Calculations on the reaction Si2H6* → SiH3SiH2* + H* on Ni-terminated δ-Ni2Si(100) (axes b < a < c) precovered with 2.9 CH2CHCH2 per nm² (1.05 nm² cell) with r²SCAN+rVV10//rev-vdW-DF2 (remark: the same calculation in rev-vdW-DF2 missed its lab check on clean surfaces' barriers; the layer rearranges into a higher form than its reference, and a lower one may exist; it may split as it lands) yield an activation energy from the adsorbed reactant of 0.03 eV.
With r²SCAN+rVV10//rev-vdW-DF2, we obtain for CH₃C(CH₃)NCH(ads) → CH₃C(CH₃)N(ads) + CH(ads) on NiAl(100) with Al termination (remark: the same calculation in rev-vdW-DF2 missed its lab check; a structure isn't fully relaxed) an activation energy from the adsorbed reactant of 0.79 eV.
Calculations on the dissociation of adsorbed HCOOH to adsorbed CHOH and O on Rh(111) with 1.9 preadsorbed acetylacetonate ligands per nm² (1.57 nm² cell, acac: acetylacetonate) with rev-vdW-DF2 (remark: this method missed its lab check on clean surfaces' barriers; the barrier may be too high, as the path starts above the reactants' lowest state) yield an activation energy from the adsorbed reactant of 1.11 eV, a reverse activation energy relative to the separately adsorbed products of 0.91 eV and an E_TS − E(gas-phase reactant) of 0.31 eV.
Calculations on the reaction SiHCH3* → SiCH3* + H* on Si-terminated HfSi(210) (axes b < c < a) with rev-vdW-DF2 (remark: this method missed its lab check) yield an activation energy from the adsorbed reactant of 0.57 eV.
Calculations on the reaction Ti(N(CH3)2)2Cl2* → Ti(CH3NCH2)(N(CH3)2)Cl2* + H* on Al-terminated Al3Ti(110) precovered with 8.6 Cl per nm² (1.4 nm² cell) with RPBE//rev-vdW-DF2 (remark: the surface itself rearranges; may include a further rebuilding of the surface; the layer is metastable; the reactant is unbound in this method, so this means little) yield an activation energy from the adsorbed reactant of 1.63 eV.
Calculations on the reaction Ru(CH2CHCHCH2)(PhEt)* → Ru(PhEt)* + CH2CHCHCH2* on Ru(0001) precovered with 10.1 H per nm² (1.59 nm² cell, PhEt: ethylbenzene) with optB88-vdW//rev-vdW-DF2 (remark: the same calculation in rev-vdW-DF2 missed its lab check on clean surfaces' barriers; an adsorbate's ring lies on the surface, and has nearly left its metal; the barrier may be far too high, as the path may not begin at the reactant's lowest pose; the search may have missed a lower arrangement of the layer; the saddle is mainly another motion than the bond's breaking) yield an activation energy from the adsorbed reactant of 1.50 eV.
Calculations on Al(CH₂CHCH₂)(CH₃)(ads) → Al(CH₂CHCH₂)(ads) + CH₃(ads) on Ni₂Al₃(101̄1) with Al termination with RPBE//rev-vdW-DF2 (remark: the barrier may be too low, as DFT didn't follow the whole path) yield an activation energy from the adsorbed reactant of 0.73 eV.
Calculations on the formation of CHOH* and O* from HCOOH* on the Ir(211) slab with EtCp preadsorbed at a surface density of 1.6 nm⁻² (1.82 nm² cell) with rev-vdW-DF2 (remark: this method missed its lab check on clean surfaces' barriers) yield an activation energy from the adsorbed reactant of 0.65 eV and a reverse activation energy relative to the separately adsorbed products of 1.37 eV.
Calculations on the reaction SiCl* → Cl* + Si* on Si-terminated TaSi2(10-12) precovered with 11.8 Si per nm² (1.53 nm² cell) with rev-vdW-DF2 (remark: this method missed its lab check on clean surfaces' barriers; the surface itself rearranges; the layer rearranges into a higher form than its reference, and a lower one may exist) yield an activation energy from the adsorbed reactant of 0.79 eV, a reverse activation energy relative to the separately adsorbed products of 1.07 eV and a ΔE_a,app (covered − clean), with gas-phase reference states of 0.34 eV.
Calculations on the reaction SiI2N(CH3)2* → SiIN(CH3)2* + I* on Sc/Si-terminated ScSi(010) (axes c < a < b) with RPBE//rev-vdW-DF2 (remark: the saddle is mainly another motion than the bond's breaking; a reactant or product has no intact minimum) yield an activation energy from the adsorbed reactant of 0.07 eV.
Calculations on the reaction MoO2(CH3C(O)CHC(CH2)O)(acac)* → MoO2(acac)* + CH3C(O)CHC(CH2)O* on Mo(111) (acac: acetylacetonate) with RPBE//rev-vdW-DF2 yield an activation energy from the adsorbed reactant of 0.38 eV.
With rev-vdW-DF2, we obtain for the TiSi₂(131) surface step SiFN(CH₃)₂(ad) → SiN(CH₃)₂(ad) + F(ad) (Strukturbericht C54, Si/Ti-terminated, cell edges a < b < c) (remark: this method missed its lab check) an activation energy from the adsorbed reactant of 0.11 eV.
Calculations on the reaction C2H2* → CHC* + H* on Al/Cu-terminated θ-CuAl2(101) with r²SCAN+rVV10//rev-vdW-DF2 (remark: the same calculation in rev-vdW-DF2 missed its lab check) yield an activation energy from the adsorbed reactant of 1.85 eV and an E_TS − E(gas-phase reactant) of -0.39 eV.
With RPBE//rev-vdW-DF2, we obtain for cyclo[C(CH₃)N(CH₃)SiH₂N(CH₃)]* → cyclo[C(CH₃)N(CH₃)SiHN(CH₃)]* + H* on the Ni/Si-terminated NiSi(010) surface (axes b < a < c) an activation energy from the adsorbed reactant of 0.41 eV.
Calculations on CCHCH₂CHCCHCHC(a) → CCHCHCHCCHCHC(a) + H(a) on the Pt(111) facet with RPBE//rev-vdW-DF2 yield an activation energy from the adsorbed reactant of 1.17 eV.
With RPBE//rev-vdW-DF2, we obtain for dissociation of adsorbed Zr(C₂H₅)Br₃ into adsorbed ZrBr₃ and C₂H₅ on the Al-terminated (110) surface of D0₂₃ ZrAl₃ an activation energy from the adsorbed reactant of 0.40 eV.